Q: What does r2SCAN+U shifted to the HSE06 gap give for monoclinic magnesium chromium tungsten oxide Mg2CrWO6 (space group P21/c)?
A: The computed onset above band gap is 0.45 eV, the onset of direct absorption at 10 per μm is 2.67 eV, the direct absorption at 589 nm is 3.5 per μm and the efficiency of an ideal solar cell 0.5 μm thick by direct absorption is 18.6 %.

Q: What does r2SCAN+rVV10 give for C10H6BrNO2 (space group P-1)?
A: The elastic constant (C24) is 6.2 GPa, the elastic constant (C25) is -3.9 GPa, the elastic constant (C26) is -6.4 GPa, the elastic constant (C34) is 3.3 GPa, the elastic constant (C35) is -4.3 GPa and the elastic constant (C36) is -4.0 GPa.

Task: estimate the r2SCAN+rVV10 result for Sb4Se3 (space group R-3m).
Answer: electrons per atom (filled shells, Sb 5s) 1.9, band centre from the Fermi level (filled shells, Sb 5s) -9.12 eV, electrons per atom (filled shells, Sb 5p) 2.8, band centre from the Fermi level (filled shells, Sb 5p) -3.78 eV, electrons per atom (filled shells, Se 4p) 4.4 and band centre from the Fermi level (filled shells, Se 4p) -3.63 eV

Q: What does r²SCAN give for hexagonal Mn2Ru intermetallic (space group P63/mmc)?
A: The resistivity times mean free path along worst axis is 31.5 ×10⁻¹⁶ Ω m².